{"formula": "the reaction Rh(CH2CHCH2)(CO)2* → Rh(CH2CHCH)(CO)2* + H* on Rh(211) precovered with 7.5 CO per nm²", "case": "1.07 nm² cell", "xc": "optB88-vdW//rev-vdW-DF2", "remark": "the same calculation in rev-vdW-DF2 missed its lab check on clean surfaces' barriers; the layer rearranges into a higher form than its reference, and a lower one may exist; the barrier may be too high, as the path starts above the reactants' lowest state", "activation barrier from the adsorbed reactant [eV]": 0.97}
{"formula": "bond scission in AlI₃* forming AlI₂* + I* on Al-terminated θ-CuAl₂(001) after preadsorption of 8.2 Cl atoms nm⁻²", "case": "1.46 nm² cell", "xc": "rev-vdW-DF2", "remark": "this method missed its lab check on clean surfaces' barriers; the surface itself rearranges; the layer rearranges into a higher form than its reference, and a lower one may exist", "activation barrier from the adsorbed reactant [eV]": 0.92}
{"formula": "*CH₃CH(CH₃)OH → *CH₃CH(CH₂)OH + *H on Mo(110) predosed with oxygen to 10.7 atoms nm⁻²", "case": "1.12 nm² cell", "xc": "rev-vdW-DF2", "remark": "this method missed its lab check on clean surfaces' barriers; the layer has a lower arrangement that the search missed; the barrier may be too high, as the path starts above the reactants' lowest state", "activation barrier from the adsorbed reactant [eV]": 1.42, "energy of the transition state less that on the clean surface, both relative to the gas [eV]": 0.42}
{"formula": "dissociation of adsorbed Al(CH₃CH(CH₂)CH₃)2(Cp) into Al(CH₃CH(CH₂)CH₃)(Cp) and CH₃CH(CH₂)CH₃, both adsorbed, on Al-terminated Ni₂Al₃(101̄1)", "xc": "optB88-vdW//rev-vdW-DF2", "remark": "the same calculation in rev-vdW-DF2 missed its lab check; an adsorbate's ring lies on the surface, and has nearly left its metal", "activation barrier from the adsorbed reactant [eV]": 0.49}
{"formula": "reaction Ir(cyclo[CCH2CH2CHCHCH2CH2CH])(MeCp)* → Ir(MeCp)* + cyclo[CCH2CH2CHCHCH2CH2CH]* on Ir(111) precovered with 5.0 O per nm²", "case": "1.61 nm² cell", "xc": "r²SCAN+rVV10//rev-vdW-DF2", "remark": "the same calculation in rev-vdW-DF2 missed its lab check on clean surfaces' barriers; an adsorbate's ring lies on the surface, and has nearly left its metal; only an estimate, as no saddle converged", "activation barrier from the adsorbed reactant [eV]": 2.10}
{"formula": "splitting of surface-bound HfNI₂ into surface-bound HfI₂ and one nitrogen adatom on the hafnium/nitrogen-terminated (100) face of HfN", "xc": "RPBE//rev-vdW-DF2", "activation barrier from the adsorbed reactant [eV]": 3.19}
{"formula": "reaction Ru(Me-amd)(CO)* → Ru(CO)* + Me-amd* on Ru(10-15) precovered with 11.8 O per nm²", "case": "1.35 nm² cell, Me-amd: N,N'-dimethylacetamidinate", "xc": "r²SCAN+rVV10//rev-vdW-DF2", "remark": "the same calculation in rev-vdW-DF2 missed its lab check on clean surfaces' barriers; the saddle has no imaginary mode on a rigid slab; the search may have missed a lower arrangement of the layer; DFT didn't follow the whole path", "activation barrier from the adsorbed reactant [eV]": 1.01}
{"formula": "reaction AlH(dmap)* → AlH* + dmap* on Al/Cu-terminated η2-CuAl(001) (axes b < c < a)", "case": "dmap: 1-dimethylamino-2-propoxide", "xc": "RPBE//rev-vdW-DF2", "activation barrier from the adsorbed reactant [eV]": 1.38}